Computed values

- Sc2IrGa5 (#139): r²SCAN mean Bader basin volume (Sc) 10.5 Å³, mean Bader basin volume (Ir) 23.4 Å³, mean Bader basin volume (Ga) 17.1 Å³
- La2Bi2TeSe (#99): r2SCAN+rVV10 mean Bader basin volume (La) 23.0 Å³, mean Bader basin volume (Bi) 33.4 Å³, mean Bader basin volume (Te) 38.6 Å³, mean Bader basin volume (Se) 34.8 Å³
- AgCd3Hf3F20 (P63/m): r²SCAN mean Bader basin volume (Ag) 15.2 Å³, mean Bader basin volume (Cd) 14.0 Å³, mean Bader basin volume (Hf) 9.4 Å³, mean Bader basin volume (F) 15.3 Å³
- Ba4Bi3MgO12 (#229): r²SCAN mean Bader basin volume (Ba) 23.2 Å³, mean Bader basin volume (Bi) 12.5 Å³, mean Bader basin volume (Mg) 5.0 Å³, mean Bader basin volume (O) 14.3 Å³
- Tl3La2BiSe6 (C2/m): r2SCAN+rVV10 mean Bader basin volume (Tl) 31.6 Å³, mean Bader basin volume (La) 22.3 Å³, mean Bader basin volume (Bi) 24.2 Å³, mean Bader basin volume (Se) 34.7 Å³
- Mo6Ni3IrN2 (P21): r²SCAN mean Bader basin volume (Mo) 12.9 Å³, mean Bader basin volume (Ni) 12.0 Å³, mean Bader basin volume (Ir) 17.8 Å³, mean Bader basin volume (N) 8.3 Å³
- LaRh2AsP (#129): r²SCAN mean Bader basin volume (La) 20.1 Å³, mean Bader basin volume (Rh) 17.6 Å³, mean Bader basin volume (As) 18.5 Å³, mean Bader basin volume (P) 15.3 Å³
- Ti11Rh4Zn9 (#65): r²SCAN mean Bader basin volume (Ti) 11.5 Å³, mean Bader basin volume (Rh) 20.5 Å³, mean Bader basin volume (Zn) 18.1 Å³
- full-Heusler ScNi2Sn: r²SCAN mean Bader basin volume (Sc) 10.2 Å³, mean Bader basin volume (Ni) 15.1 Å³, mean Bader basin volume (Sn) 19.6 Å³
- MgPdZn3 (#11): r²SCAN mean Bader basin volume (Mg) 6.5 Å³, mean Bader basin volume (Pd) 22.5 Å³, mean Bader basin volume (Zn) 16.6 Å³
- ZnIn2Ga (#160): r²SCAN mean Bader basin volume (Zn) 17.6 Å³, mean Bader basin volume (In) 26.2 Å³, mean Bader basin volume (Ga) 20.3 Å³
- Sc3Ni2Ir (#164): r²SCAN mean Bader basin volume (Sc) 10.4 Å³, mean Bader basin volume (Ni) 19.1 Å³, mean Bader basin volume (Ir) 26.8 Å³
- MoMn2GeN (#127): r²SCAN mean Bader basin volume (Mo) 14.5 Å³, mean Bader basin volume (Mn) 10.6 Å³, mean Bader basin volume (Ge) 17.6 Å³, mean Bader basin volume (N) 9.0 Å³
- Ti4Cr3Mn5 (Amm2): r²SCAN mean Bader basin volume (Ti) 11.2 Å³, mean Bader basin volume (Cr) 14.8 Å³, mean Bader basin volume (Mn) 15.5 Å³
- Ba8Sr2Ag (#12): r²SCAN mean Bader basin volume (Ba) 59.4 Å³, mean Bader basin volume (Sr) 72.9 Å³, mean Bader basin volume (Ag) 49.9 Å³
- Sr2CaBi2 (#72): r2SCAN+rVV10 mean Bader basin volume (Sr) 24.1 Å³, mean Bader basin volume (Ca) 16.9 Å³, mean Bader basin volume (Bi) 66.1 Å³
- LaAuOS (#4): r²SCAN mean Bader basin volume (La) 20.3 Å³, mean Bader basin volume (Au) 32.5 Å³, mean Bader basin volume (O) 14.8 Å³, mean Bader basin volume (S) 28.4 Å³
- Sr2In3Sn2 (#12): r²SCAN mean Bader basin volume (Sr) 21.1 Å³, mean Bader basin volume (In) 31.7 Å³, mean Bader basin volume (Sn) 37.7 Å³
- CoIn2TeO8 (#65): r2SCAN+U mean Bader basin volume (Co) 7.8 Å³, mean Bader basin volume (In) 11.1 Å³, mean Bader basin volume (Te) 8.7 Å³, mean Bader basin volume (O) 12.7 Å³
- Fe5Ge3 (#63): r²SCAN mean Bader basin volume (Fe) 11.5 Å³, mean Bader basin volume (Ge) 15.0 Å³
- Ce2CdO2Se2 (P42/nmc): r²SCAN mean Bader basin volume (Ce) 19.1 Å³, mean Bader basin volume (Cd) 21.6 Å³, mean Bader basin volume (O) 12.8 Å³, mean Bader basin volume (Se) 33.0 Å³
- La8FeIn2 (C2/m): r²SCAN mean Bader basin volume (La) 29.9 Å³, mean Bader basin volume (Fe) 26.9 Å³, mean Bader basin volume (In) 40.7 Å³
- Ta3Fe8Ga (#156): r²SCAN mean Bader basin volume (Ta) 15.0 Å³, mean Bader basin volume (Fe) 12.4 Å³, mean Bader basin volume (Ga) 14.4 Å³
- Cu2ZnGa (#59): r²SCAN mean Bader basin volume (Cu) 12.5 Å³, mean Bader basin volume (Zn) 12.3 Å³, mean Bader basin volume (Ga) 13.8 Å³
- CdRh2O4 (#227): r²SCAN mean Bader basin volume (Cd) 17.2 Å³, mean Bader basin volume (Rh) 12.2 Å³, mean Bader basin volume (O) 10.9 Å³
- Hf3C2S (#194): r²SCAN mean Bader basin volume (Hf) 11.9 Å³, mean Bader basin volume (C) 14.2 Å³, mean Bader basin volume (S) 20.6 Å³
- UZr4N5 (#87): r²SCAN mean Bader basin volume (U) 15.9 Å³, mean Bader basin volume (Zr) 11.9 Å³, mean Bader basin volume (N) 12.3 Å³
- Hf2Pd8P (Immm): r²SCAN mean Bader basin volume (Hf) 12.5 Å³, mean Bader basin volume (Pd) 17.1 Å³, mean Bader basin volume (P) 12.5 Å³
- TaNb2Ru (P4/mmm): r²SCAN mean Bader basin volume (Ta) 17.1 Å³, mean Bader basin volume (Nb) 15.0 Å³, mean Bader basin volume (Ru) 19.9 Å³
- LaYAlGe (#38): r²SCAN mean Bader basin volume (La) 25.9 Å³, mean Bader basin volume (Y) 19.1 Å³, mean Bader basin volume (Al) 24.6 Å³, mean Bader basin volume (Ge) 34.5 Å³
- ScZr3O (Pm-3m): r²SCAN mean Bader basin volume (Sc) 13.2 Å³, mean Bader basin volume (Zr) 23.5 Å³, mean Bader basin volume (O) 10.5 Å³
- YZr2Zn2 (Cmcm): r²SCAN mean Bader basin volume (Y) 16.9 Å³, mean Bader basin volume (Zr) 21.3 Å³, mean Bader basin volume (Zn) 22.4 Å³